Computed values

At the HSE06 level, interstitial C next to interstitial O in 4H-SiC [P63mc] (in its lowest form at each charge) (remark: not checked against measurements) shows a formation energy relative to the unstrained crystal at -1.5% hydrostatic volume strain, charge +2, Fermi energy at the valence band edge of 394 meV, a formation energy relative to the unstrained crystal at +1.5% hydrostatic volume strain, charge +2, Fermi energy at the valence band edge of -380 meV, a formation enthalpy change of the defect in charge state +2 with -2% equibiaxial strain in the (001) plane, Fermi energy at the valence-band edge of 676 meV, a formation enthalpy change of the defect in charge state +2 with +2% equibiaxial strain in the (001) plane, Fermi energy at the valence-band edge of -313 meV, an E$_{form}$(ε = -1%) − E$_{form}$(ε = 0), uniaxial σ ∥ [100], q = +2, E$_{F}$ = E$_{V}$, lowest-energy orientation of 153 meV and an E$_{form}$(ε = +1%) − E$_{form}$(ε = 0), uniaxial σ ∥ [100], q = +2, E$_{F}$ = E$_{V}$, lowest-energy orientation of -71 meV.
According to r2SCAN, polar orthorhombic (Pca21) HfO2 with Ti on 6.25% of the cation sites (clamped to the polar phase's (111) plane at -1% biaxial strain, in its own lowest orientation, one quasi-random Hf30Ti2O64 cell) (remark: not checked against measurements) has a film energy relative to the polar orthorhombic phase (Pca2_1) film of 0.0 meV per formula unit.
According to RPBE//r2SCAN+rVV10, the reaction SiH3CH3(g) → SiH2CH3* + H* (dissociative adsorption) at the two atoms of one dimer (bare Ge and bare Ge) on H-terminated Ge(001)-(2×1) except at the reaction site (2.56 nm² cell) (remark: r2SCAN+rVV10 missed its lab check on barriers) has an activation barrier relative to the adsorbed state of 0.57 eV, an energy of the transition state above the separated reactants of 0.74 eV, an activation energy for the back reaction of 1.68 eV and an overall barrier height, largest energy difference between any state and a later, higher one of 0.74 eV.
At the r2SCAN level, a Ga atom (bonded to 4 O; to 5 O without the defect; 2.66 Å from the defect) at interstitial H (charge +1; as a hydroxyl; nearest metals Ga at 2.4 Å, Ga at 2.4 Å, Ga at 2.7 Å, Ga at 2.7 Å and Ga at 2.7 Å) in Ga$_{2}$O$_{3}$ in the amorphous phase (remark: such values missed their lab check; a learned potential made the glass) shows a ⁷¹Ga QCC (C_Q) of 18.6 MHz and a quadrupolar asymmetry of 0.34.
At the harmonic transition-state theory on rev-vdW-DF2 level, the decomposition of surface-bound NHN to surface-bound NH and nitrogen adatom on Mo(111) (remark: this method missed its lab check on barriers) shows a decadic logarithm of the forward rate coefficient in s⁻¹ at 200 °C of 12.4, a decadic logarithm of the forward rate coefficient in s⁻¹ at 300 °C of 12.6, a decadic logarithm of the forward rate coefficient in s⁻¹ at 400 °C of 12.7 and a log10(k$_{rev}$/s⁻¹) at 300 °C, per site at unit coverages of -4.9.
According to optB86b-vdW on r2SCAN geometries, Ag replacing Al (Ag$_{\mathrm{Al}}$) in AlNi [Pm$\bar{3}$m] (rich limits set by the pure elements or spontaneous vacancies, ignoring other compounds) (remark: not checked against measurements) has a solution energy of Ag under Ni-rich conditions, relative to bulk Ag of 0.38 eV and a solution energy of Ag under Al-rich conditions, relative to bulk Ag of 1.45 eV.
According to PBEsol on r2SCAN+rVV10 geometries, (Al, Cl) co-doped rutile TiO$_{2}$ with 1 Al replacing Ti and 1 Cl replacing O in 16 formula units (lowest arrangement found, stress-free, space group Cm, the ideal rutile cell's axes a ≤ b) (remark: this method missed its lab check; the rutile cell can't hold a distortion that may lower it) has an ε$_{∞}$,aa of 6.67, an ε$_{∞}$ along b of 6.67 and an optical permittivity ε$_{∞}$ along c of 8.18.
According to B3LYP-D4/C-PCM with no outer waters, the [Ta(OH)$_{4}$(H$_{2}$O)$_{2}$]⁺ cation in water (distorted octahedral, singlet) has a d$_{min}$(Ta–OH) of 1.904 angstrom, a largest Ta–O(hydroxido) bond distance of 1.923 angstrom, a d$_{min}$(Ta–OH2) of 2.245 angstrom and a longest Ta–water bond distance of 2.259 angstrom.